Task: estimate the LDA result for monoclinic Ag2Ga2ScZr [C2/m, monoclinic] (remark: doubtful: it includes the strain energy of another functional's geometry).
Answer: ΔE_mix vs. P63/mmc ScAgGa and P63/mmc ZrAgGa 2.299 meV atom⁻¹

Q: What does LDA (VWN) give for Sn2SSe2Te [P3m1]?
A: The calculated E_gap is 0.00 eV.

Q: What does PBEsol give for tetragonal CaCsSb [P4/nmm, tetragonal]?
A: The static dielectric constant κ is 11.2.

Q: What does PBEsol give for tetragonal N2OZr2 [I4/mmm, tetragonal]?
A: The average volume per atom is 17.5 Å³/atom.

Q: What does r2SCAN give for trigonal ordered Mg0.5Hg0.25Zn0.25S [P3m1, trigonal] (at 4 GPa)?
A: The relative volume change is -5.521 %.

Q: What does r2SCAN give for tetragonal Br2CaCl2Rb2 [I4/mmm, tetragonal]?
A: The lowest zone-center optical phonon frequency (negative if imaginary) is 39.67 1/cm, the ⟨ε_∞⟩ is 2.525, the directionally averaged long-wavelength refractive index is 1.589 and the optical birefringence (extraordinary minus ordinary) is 0.016.

Task: estimate the EAM (force field) result for rhombohedral Ni4W [R-3m, rhombohedral] (on the lattice of WPd4).
Answer: lowest zone-center optical phonon frequency (negative if imaginary) 27.58 1/cm

Q: What does PBEsol give for Pb5SnTe6 [C2/m] (+2.25% biaxial strain in the (100) plane)?
A: The ΔE vs. the undeformed cell is 6.321 meV atom⁻¹ and the average in-plane stress (tensile positive) is 1.334 GPa.

Task: estimate the LDA result for monoclinic AcRb2S2Te2Y [P2/m, monoclinic] (remark: doubtful: it includes the strain energy of another functional's geometry).
Answer: ΔE_mix vs. P2/m Rb2AcYTe4 and P2/m Rb2AcYS4 40.69 meV atom⁻¹

Task: estimate the PBEsol result for Co4AlGa2Ge [Pmmm].
Answer: formation enthalpy -0.36 eV atom⁻¹

Q: What does PBEsol give for monoclinic Al2Te3 [Cc, monoclinic] (at 1.5 GPa)?
A: The lowest zone-center optical phonon frequency (negative if imaginary) is 40.74 1/cm, the ⟨ε_∞⟩ is 9.274 and the directionally averaged long-wavelength refractive index is 3.045.

Q: What does HSE06 give for orthorhombic ordered Cd0.2Mg0.8S0.2Te0.8 [Imm2, orthorhombic]?
A: The calculated E_gap is 2.51 eV.

Task: estimate the r2SCAN result for monoclinic ordered CuAlSe1.5Te0.5 [C2, monoclinic].
Answer: lowest zone-center optical phonon frequency (negative if imaginary) 63.17 1/cm, ⟨ε_∞⟩ 7.426 and directionally averaged long-wavelength refractive index 2.725

Task: estimate the r2SCAN result for Ta2W3CN4 [P3m1].
Answer: electronic density of states near the Fermi level (within about 0.2 eV) 0.367 states/eV per atom

Q: What does LAK give for trigonal Al5As4InSb2 [P3m1, trigonal] (remark: doubtful: it includes the strain energy of another functional's geometry)?
A: The formation enthalpy is -0.38 eV atom⁻¹.

Q: What does r2SCAN+SOC give for RuCuP [F-43m]?
A: The average volume per atom is 13.4 Å³/atom.

Q: What does r2SCAN+rVV10 give for orthorhombic ordered FrAuSe0.75S0.25 [Imm2, orthorhombic]?
A: The hole eff. mass (directional harmonic avg.) is 0.836 m0 and the ΔE_mix vs. Cmcm FrAuSe and Cmcm FrAuS is 0.934 meV atom⁻¹.

Q: What does AM05 give for monoclinic BiLi2LuTe4 [P2/m, monoclinic]?
A: The formation enthalpy is -0.85 eV atom⁻¹.

Q: What does HSE06 give for SrCaSc4O8 [F-43m] (+2.25% biaxial strain in the (110) plane)?
A: The volumetric mass density is 3.675 g/cc, the mean nearest-neighbour distance is 2.160 Å, the d_min(Sr–first shell) is 2.318 Å, the longest Sr bond length in the first coordination shell is 2.337 Å and the strain perpendicular to the (110) plane is -1.857 %.

Q: What does SevenNet-0 (machine-learned potential) give for orthorhombic Ba2F6Pb [Immm, orthorhombic]?
A: The formation enthalpy is -3.37 eV atom⁻¹.

Q: What does r2SCAN+rVV10 give for Cd3HgMn2Te6 [P3m1] (remark: not the ground state)?
A: The m_e* is 0.07 m0.

Task: estimate the r2SCAN+SOC result for cubic FeMn [Pm-3m, cubic] (remark: doubtful).
Answer: electronic density of states near the Fermi level (within about 0.2 eV) 1.668 states/eV per atom, largest atomic spin magnetic moment 2.702 μB and maximum absolute local orbital moment 0.036 μB

Q: What does r2SCAN+SOC give for TiZn2 [P-62m]?
A: The calculated E_gap is 0.00 eV.

Q: What does r2SCAN give for trigonal AlN3Sc2 [P-3m1, trigonal] (+0.8% biaxial strain in the (0001) plane)?
A: The a-axis lattice constant is 3.116 Å, the unit-cell parameter c is 7.510 Å, the volumetric mass density is 4.179 g/cc, the mean nearest-neighbour distance is 2.175 Å, the d_min(Al–first shell) is 2.121 Å and the longest Al bond length in the first coordination shell is 2.121 Å.